{"formula": "reaction Ru(Me-amd)2(CO)2* → Ru(Me-amd)(CO)2* + Me-amd* on Ru(10-15) precovered with 17.7 Si per nm²", "case": "1.69 nm² cell, Me-amd: N,N'-dimethylacetamidinate", "xc": "r2SCAN+rVV10//rev-vdW-DF2", "remark": "the same calculation in rev-vdW-DF2 missed its lab check on clean surfaces' barriers; the surface itself rearranges; the layer is metastable; DFT didn't follow the whole path; it binds differently on the clean surface; the clean surface's cell may differ in width", "energy of the transition state less that on the clean surface, both relative to the gas [eV]": 3.55}
{"formula": "(CH3)3CNH2* → (CH3)3CNH* + H* on Mo(110) precovered with 2.9 (CH3)3CN/nm²", "case": "periodic surface cell of 1.75 square nanometres", "xc": "RPBE//rev-vdW-DF2", "remark": "the clean surface's cell may differ in width", "energy of the transition state less that on the clean surface, both relative to the gas [eV]": 1.88}
{"formula": "the reaction CO2* → CO* + O* on Rh(211) precovered with 9.4 CO per nm²", "case": "1.07 nm² cell", "xc": "RPBE//rev-vdW-DF2", "remark": "it binds differently on the clean surface", "energy of the transition state less that on the clean surface, both relative to the gas [eV]": 1.58}